DFT results

Within r2SCAN meta-GGA, LaB3O6 (space group C2/c) is found to have a κL along the highest-κ direction at 300 K (r2SCAN, BTE) of 10.23 W/m·K.
Within r2SCAN meta-GGA, rhombohedral BiAlO3 (space group R3c) is found to have a theoretical density of 8.47 g/cm3, an energy relative to competing phases of 53 meV per atom and a crystal binding energy relative to isolated atoms of 5.14 eV atom⁻¹. Experimentally, it has a density of 8.201 g/cm³ (perovskite, from unit-cell volume).
Within r2SCAN, harmonic, Mn3As (space group Cmcm) is found to have a r2SCAN frequency of the lowest optical mode at Γ (negative values denote imaginary frequencies) of 82 1/cm, a r2SCAN maximum zone-center phonon frequency without the nonanalytic correction of 265 1/cm, a r2SCAN minimum phonon frequency ω_min over cell-doubling modes (< 0 if imaginary) of 40 1/cm, a phonon ω_min (r2SCAN, negative if imaginary, else 0) of 0 1/cm, a phonon cutoff frequency from r2SCAN of 270 1/cm and a r²SCAN mean phonon frequency of 162 1/cm.
Ho3As2S (space group Immm) was studied in r2SCAN meta-GGA, where its theoretical density equals 8.18 g/cm3, its energy relative to competing phases equals -6 meV per atom and its Fermi-level density of states equals 0.24 per eV per atom.
Within Ziman's formula (on r2SCAN's electron-phonon coupling, with PBEsol's spin-orbit correction), Sc3Zr2Sb3 (space group P6_3/mcm) is found to have a phonon-limited TCR at 300 K of 0.366 % per K.
Within r2SCAN meta-GGA, Sc4Bi3Se (space group Cmmm) is found to have a hyperbolic window width ΔE of 0.00 eV, a chroma C* of 2, a lightness index L* of 70, an a* of 0.00, a b* component in CIE L*a*b* color space of -2 and a minimum ħω_p over polarizations of 3.13 eV.
NaAlSi2N4 (space group I-4) was studied in r2SCAN meta-GGA, where its average volume per atom equals 10.3 Å3/atom.
Sr3Ag6Sn5 (space group Immm) was studied in r2SCAN+rVV10, where its theoretical density equals 7.40 g/cm3, its energy relative to competing phases equals 7 meV per atom, its crystal binding energy relative to isolated atoms equals 3.41 eV atom⁻¹ and its Fermi-level density of states equals 0.43 per eV per atom.
Sc2GeN (space group P6_3/mmc) was studied in r2SCAN meta-GGA, where its ratio of the second-largest to the largest principal plasma energy equals 1, its flat-surface solar absorptance equals 45 %, its daylight transmittance at a film thickness of 10 nm equals 34 %, its Q_LSP (−ε′/ε″) at 633 nm equals 0.15, its reflectance (633 nm) equals 53 % and its polarization-dependent reflectance difference (633 nm) equals 31 points.
The (101) facet of Fe5B3 (space group I4/mcm) was studied in r2SCAN meta-GGA, where its workfunction equals 4.59 eV.
Mg2NiZn3 (space group R-3m) was studied in r2SCAN meta-GGA, where its formation enthalpy equals -0.25 eV atom⁻¹.
BaMnTeO6 (space group P-31c) (temperature: 300) was studied in r2SCAN meta-GGA (remark: without scattering by spins), where its κL along the highest-κ direction at 300 K (r2SCAN, BTE) equals 8.97 W/m·K, its r2SCAN-BTE orientationally averaged lattice thermal conductivity at 300 K in the isotopically pure limit equals 7.50 W/m·K, its phononic thermal conductivity κph parallel to the crystallographic a axis at 300 K from the BTE at the r2SCAN level equals 8.97 W/m·K, its κph(300 K) parallel to b from the Peierls–Boltzmann equation at the r²SCAN level equals 8.97 W/m·K and its c-axis κ_lat at 300 K from first-principles Boltzmann transport (r²SCAN) equals 4.32 W/m·K.
CuAlP2S6 (space group R3) was studied in r2SCAN+rVV10, where its theoretical density equals 2.90 g/cm3, its energy relative to competing phases equals 3 meV per atom and its crystal binding energy relative to isolated atoms equals 3.89 eV atom⁻¹.
Cd2SiS4 (space group I-4) (temperature: 600, bands: hse06, carriers: electrons, doping: 19) was studied in strained cells' levels (r2SCAN, without spin-orbit coupling), where its electron deformation potential equals 3.6 eV.
CaYO2(O2) (space group Cm) was studied in HSE06 hybrid DFT, where its HSE06 maximum zone-center phonon frequency without the non-analytical term correction equals 1294 1/cm, its Raman scattering efficiency of the strongest peak above 50 cm⁻¹ (HSE06) equals 159.1 10⁻⁹ per cm and steradian, its HSE06 differential Raman cross section per unit volume summed over all non-LO lines above 50 cm⁻¹ equals 452.4 10⁻⁹ per cm and steradian, its area of the dominant Raman line normalised to that of the whole spectrum, from the HSE06 hybrid functional equals 35 % and its frequency of the highest-intensity Raman-active mode at the HSE06 level equals 1294 1/cm.
ErNi6Si4 (space group P-6m2) was studied in r2SCAN with the coupling to phonons, where its Sommerfeld constant from r2SCAN with any spin-orbit coupling correction included equals 17.58 mJ/(mol K²).
Y3NbO7 (space group C222_1) was studied in DD-r2SCANH with spin-orbit coupling, where its lowest direct band-to-band transition energy minus band gap in DD-r2SCANH equals 0.24 eV.
TaMo2Be2 (space group P4/mbm) was studied in r2SCAN meta-GGA, where its majority-minus-minority spin polarisation of the current equals 0.00 %, its lowest intraband plasma frequency over all polarization directions equals 3.09 eV, its ωp (maximum over directions) equals 5.59 eV, its product of bulk resistivity and electron mean free path equals 15.8 10⁻¹⁶ Ω m², its ρλ along the best axis equals 8.7 10⁻¹⁶ Ω m² and its ρ0λ along the worst transport axis equals 26.6 10⁻¹⁶ Ω m².
antiperovskite La3InC was studied in GGA-PBEsol, where its magnetic moment per atom equals 0.00 μ_B/atom.
Hf3ZrN2 (space group Pm) was studied in r2SCAN meta-GGA, where its intrinsic resistivity at 300 K equals 31.0 μΩ·cm.
Within r2SCAN meta-GGA, Hg2SnSiAs4 (space group I-4) (remark: only rough, in a semimetal) is found to have a ratio of the second-largest to the largest principal plasma energy of 0.76.
Within r2SCAN+rVV10, PbZrO4 (space group P2/c) is found to have a max. AOFM for longitudinal acoustic waves of 8.99 10⁻¹⁵ s³/kg, a largest Brillouin scattering figure of merit n⁷p²/ρv of 226 10⁻⁹ m² s/kg, a mean refractive index change per unit pressure of -4.44 10⁻³ per GPa and a largest stress-optical coefficient of 18.88 per TPa.
Within HSE06, on the structure from r2SCAN, of the electrons alone, at long wavelengths, double perovskite Sr2CaWO6 (space group P2_1/c) is found to have a Δn (HSE06) of 0.016 and a n_HSE06 of 1.945.
Within r2SCAN+rVV10, the (110) facet of chalcopyrite BeSnAs2 is found to have an ionization potential of 5.15 eV.